Calculated properties

monoclinic Ga8Ni3CoBa4 (Cm, monoclinic); DFT (PBEsol); density of states within about 0.4 eV of the Fermi energy 0.634 states/eV per atom; E_mix (ref. BaNiGa2 and BaCoGa2, both Cmcm) -0.502 meV per atom
Mg2Ni3As (P63/mmc), Ag substituting for Mg, 1 in 12; rev-vdW-DF2; density of states within about 0.4 eV of the Fermi energy 0.527 states/eV per atom
La4Ga3Sn (Pmm2), Cd substituting for Ga (site 1 of 3), 1 in 12; r2SCAN+D3(BJ)-ATM; density of states within about 0.4 eV of the Fermi energy 0.891 states/eV per atom
rhombohedral Pt4La3 (R-3, rhombohedral), lutetium on the lanthanum site (Lu_{La}), 1 in 12; hybrid DFT (HSE06); density of states within about 0.4 eV of the Fermi energy 0.402 states/eV per atom
monoclinic Ni4PtPd3Fe4Co4 (C2/m, monoclinic); DFT (r2SCAN); density of states within about 0.4 eV of the Fermi energy 0.641 states/eV per atom; spin polarization P close to the Fermi level -60.57 %; maximum local spin moment 3.193 μB; E_mix (ref. CoFePdNi and CoFePtNi, both P2/m) -1.218 meV per atom
monoclinic GaAu6Mg5 (C2/m, monoclinic), neutral gold-site vacancy (V_{Au}) (next to 6 Au, 2 Ga and 6 Mg), 24-atom cell; mBEEF (remark: doubtful); density of states within about 0.4 eV of the Fermi energy 0.321 states/eV per atom
orthorhombic Ir2RuTiO8 (Imm2, orthorhombic); hybrid DFT (HSE06); density of states within about 0.4 eV of the Fermi energy 0.253 states/eV per atom; E_mix (ref. RuIrO4 and TiIrO4, both I41md) 17.36 meV per atom
cubic Co4VHf (F-43m, cubic); DFT (LDA); density of states within about 0.4 eV of the Fermi energy 1.644 states/eV per atom; spin polarization P close to the Fermi level -0.39 %; maximum local spin moment 0.044 μB
orthorhombic PtRuNb14 (Cmmm, orthorhombic); DFT (r2SCAN); density of states within about 0.4 eV of the Fermi energy 0.910 states/eV per atom
tetragonal Zn2ScGe (P4/mmm, tetragonal), silicon on the germanium site (Si_{Ge}), 1 in 8; SOGGA; density of states within about 0.4 eV of the Fermi energy 0.305 states/eV per atom
tetragonal Al9Hf2Sc (P4/mmm, tetragonal), gallium on the aluminum site (Ga_{Al}) (site 4 of 4), 1 in 36; mBEEF; density of states within about 0.4 eV of the Fermi energy 0.354 states/eV per atom
A15 AuV3 (Pm-3n, cubic); HISS; density of states within about 0.4 eV of the Fermi energy 0.459 states/eV per atom
trigonal CuNi2Co7 (P3m1, trigonal), palladium on the nickel site (Pd_{Ni}) (site 2 of 2), 25% Pd; MVS; density of states within about 0.4 eV of the Fermi energy 0.834 states/eV per atom; spin polarization P close to the Fermi level -69.19 %; total magnetization of the cell 27.61 μB; maximum local spin moment 1.907 μB
monoclinic NiMoB2 (P21/m, monoclinic), neutral hydrogen interstitial defect (H_{i}), 32-atom cell; DFT (LDA); density of states within about 0.4 eV of the Fermi energy 0.286 states/eV per atom
monoclinic PdTa2Se6 (C2/m, monoclinic), chlorine on the selenium site (Cl_{Se}) (site 3 of 3), 1 in 30; rVV10; density of states within about 0.4 eV of the Fermi energy 0.207 states/eV per atom
tetragonal Ir2MoTa (P4/mmm, tetragonal), manganese on the iridium site (Mn_{Ir}), 1 in 16; hybrid DFT (HSE06); density of states within about 0.4 eV of the Fermi energy 0.529 states/eV per atom; spin polarization P close to the Fermi level -5.04 %; total magnetization of the cell 3.811 μB; maximum local spin moment 4.078 μB
tetragonal Al5Rh (I4/mcm, tetragonal), silver on the rhodium site (Ag_{Rh}), 12.5% Ag; hybrid DFT (HSE06); density of states within about 0.4 eV of the Fermi energy 0.234 states/eV per atom
tetragonal RuTi3 (P4/mmm, tetragonal); hybrid DFT (HSE06); density of states within about 0.4 eV of the Fermi energy 0.809 states/eV per atom
monoclinic HgSn5Se6 (C2/m, monoclinic); BEEF-vdW; density of states within about 0.4 eV of the Fermi energy 0.284 states/eV per atom
ScMnAl (Imma), neutral Sc-on-Mn antisite, 36-atom cell; r2SCAN+rVV10; density of states within about 0.4 eV of the Fermi energy 0.900 states/eV per atom; spin polarization P close to the Fermi level -36.53 %; total magnetization of the cell 25.33 μB; maximum local spin moment 3.077 μB
orthorhombic Sn2InNi8 (Immm, orthorhombic), neutral nickel-site vacancy (V_{Ni}) (11-fold site), 33-atom cell; DFT (PBEsol); density of states within about 0.4 eV of the Fermi energy 0.961 states/eV per atom
cubic BiSnBa2O6 (Fm-3m, cubic); DFT (LDA); density of states within about 0.4 eV of the Fermi energy 0.108 states/eV per atom
orthorhombic CuPdLaCa (Amm2, orthorhombic), yttrium on the lanthanum site (Y_{La}), 1 in 6; DFT (r2SCAN); density of states within about 0.4 eV of the Fermi energy 0.633 states/eV per atom
cubic cerium monoxide (Fm-3m, cubic); DFT (r2SCAN); density of states within about 0.4 eV of the Fermi energy 1.707 states/eV per atom
monoclinic MoZrS2Te2 (Cm, monoclinic), tantalum on the zirconium site (Ta_{Zr}), 16.7% Ta; DFT (LDA); density of states within about 0.4 eV of the Fermi energy 0.641 states/eV per atom
orthorhombic SnIn (Pmmn, orthorhombic); MS-PBEl; density of states within about 0.4 eV of the Fermi energy 0.469 states/eV per atom
Ta2Si (I4/mcm); vdW-DF; density of states within about 0.4 eV of the Fermi energy 0.599 states/eV per atom
monoclinic VNbSb4 (Cm, monoclinic), titanium on the niobium site (Ti_{Nb}), 1 in 6; HISS; density of states within about 0.4 eV of the Fermi energy 0.182 states/eV per atom
tetragonal AgMgBa (I4/mmm, tetragonal); DFT (r2SCAN); density of states within about 0.4 eV of the Fermi energy 0.722 states/eV per atom
tetragonal Ga2PdPtCa (P4/nmm, tetragonal); DFT (PBEsol); density of states within about 0.4 eV of the Fermi energy 0.456 states/eV per atom
tetragonal MoW2VSi8 (P4/mmm, tetragonal); hybrid DFT (HSE06); density of states within about 0.4 eV of the Fermi energy 0.180 states/eV per atom
hexagonal Ni7B3 (P63mc, hexagonal); DFT (PBEsol); density of states within about 0.4 eV of the Fermi energy 0.596 states/eV per atom